DFT results

## OH-terminated amorphous HfO₂ (6.7 OH nm⁻²), reaction [C8H17S]* + HfCp(NMe2)3 → NMe2* + [C8H17S]Hf(C5H5)(NMe2)2 (HfCp(NMe2)3 = (cyclopentadienyl)tris(dimethylamido)hafnium) at a full inhibitor layer of 1-octanethiol (bound by OctSH + OH* → C8H17S* + H2O; 4.2 per nm²), 1.19 nm² cell
rev-vdW-DF2//r²SCAN+rVV10 results
remark: not checked against measurements; from a constrained structure, not a true saddle; one patch of a glass that a learned potential made
transition-state energy (relative to the separated reactants): 3.93 eV
activation barrier (from the adsorbed state): 4.56 eV

## TiN(111) terminated by a full O overlayer where the next N plane would sit, with one H per three O, reaction O-H* + Ru(EtCp)2 → O-Ru(EtCp)* + EtCpH (Ru(EtCp)2 = bis(ethylcyclopentadienyl)ruthenium) at a full inhibitor layer of 3-hexyne (bound by hexyne + H* → C6H11*; 3.1 per nm²), 1.62 nm² cell
rev-vdW-DF2//r²SCAN+rVV10 results
remark: not checked against measurements; from a constrained structure, not a true saddle
transition-state energy (relative to the separated reactants): 4.86 eV
activation barrier (from the adsorbed state): 5.43 eV
shift of the transition-state energy by the inhibitor (inhibited less uninhibited surface, each at its best site): 3.81 eV

## pristine W(110), reaction SiH3(NSi2H6) → SiH3* + NSi2H6* at a full inhibitor layer of aniline (bound by aniline → C6H6N* + ½ H2; 2.7 per nm²), 1.48 nm² cell
optB88-vdW//r²SCAN+rVV10 results
remark: not checked against measurements; an unconfirmed saddle; other bonds change too; the true top may be higher
transition-state energy (relative to the separated reactants): -0.41 eV
shift of the transition-state energy by the inhibitor (inhibited less uninhibited surface, each at its best site): 4.44 eV